Calculated properties

initially bare Ge(100), with buckled dimers (p(2×2)), after adsorbing 12.5 N per nm², 1.28 nm² cell | r2SCAN+rVV10 (remark: a rebuilt layer, which a real surface needn't reach; this method missed its lab check on level shifts) | modification-induced vacuum level shift, measured against the potential deep inside the slab 0.12 eV
Cl-passivated Si(111) (one Cl per top Si atom) in which 0.9 Cl/nm² have been swapped for F, 1.15 nm² cell | HSE06//r2SCAN+rVV10 (remark: r2SCAN+rVV10 missed its lab check on level shifts) | modification-induced vacuum level shift, measured against the potential deep inside the slab 0.07 eV
initially pristine α-quartz SiO2(0001) siloxane surface in which 0.7 oxygen atoms per nm² have each been exchanged for 2 Cl, 1.44 nm² cell | r2SCAN+rVV10 | modification-induced vacuum level shift, measured against the potential deep inside the slab 0.01 eV
HBr-treated TiO2 anatase (101) (bare before treatment, 7.8 HBr/nm² adsorbed), 1.16 nm² cell | HSE06//r2SCAN+rVV10 (remark: a rebuilt layer, which a real surface needn't reach) | modification-induced vacuum level shift, measured against the potential deep inside the slab 1.13 eV
amorphous HfO2 with 0.8 F per nm² put in place of OH, relative to a starting surface with 6.7 OH per nm², 1.20 nm² cell | RPBE//r2SCAN+rVV10 (remark: one patch of a glass that a learned potential made) | modification-induced vacuum level shift, measured against the potential deep inside the slab 0.28 eV
Si0.5Ge0.5(100)-(2×1) with one H on each dimer atom, after exchanging 4.9 H per nm² for I, 1.23 nm² cell | rev-vdW-DF2//r2SCAN+rVV10 (remark: one random arrangement of the alloy; r2SCAN+rVV10 missed its lab check on level shifts) | modification-induced vacuum level shift, measured against the potential deep inside the slab 0.67 eV
initially bare α-MoO3(010), after adsorbing 10.8 HF per nm², 1.29 nm² cell | r2SCAN+rVV10 (remark: a rebuilt layer, which a real surface needn't reach; the slab may be too thin) | modification-induced vacuum level shift, measured against the potential deep inside the slab -0.59 eV
4H-SiC(0001), with one H on each top Si atom, after adsorbing 1.0 HCl per nm², 0.98 nm² cell | HSE06//r2SCAN+rVV10 (remark: a rebuilt layer, which a real surface needn't reach; on the hexagonally stacked one of this polytype's two terraces; r2SCAN+rVV10 missed its lab check on level shifts) | modification-induced vacuum level shift, measured against the potential deep inside the slab 0.10 eV
hydroxylated rutile SnO2(110), with 4.7 terminal OH and 4.7 bridging OH per nm², after adsorbing 4.7 HF per nm², 1.29 nm² cell | r2SCAN+rVV10 (remark: sensitive to the slab's thickness) | modification-induced vacuum level shift, measured against the potential deep inside the slab -0.14 eV
initially bare amorphous InGaZnO4, after adsorbing 0.9 HBr per nm², 1.16 nm² cell | RPBE//r2SCAN+rVV10 (remark: one patch of a glass that a learned potential made) | modification-induced vacuum level shift, measured against the potential deep inside the slab -0.11 eV
(0001) face of β-Si3N4, starting from 6.0 F nm⁻² and 6.0 NH nm⁻², following replacement of 0.7 N nm⁻² at a ratio of 3 F per N, 1.50 nm² cell | rev-vdW-DF2//r2SCAN+rVV10 (remark: a rebuilt layer, which a real surface needn't reach) | modification-induced vacuum level shift, measured against the potential deep inside the slab 0.21 eV
MgO(100), initially unterminated, after 2.8 O/nm² were exchanged for 2 F each, 1.41 nm² cell | HSE06//r2SCAN+rVV10 (remark: a rebuilt layer, which a real surface needn't reach) | modification-induced vacuum level shift, measured against the potential deep inside the slab 0.98 eV